Calculated properties

beta-V2O5 (P2_1/m, no. 11) (scheme: MBD-FI, parts: layers) was studied in HSE06 without dispersion (on r²SCAN+rVV10's structures), where its exfoliation energy (HSE06, no vdW correction) equals -6.9 meV/Å².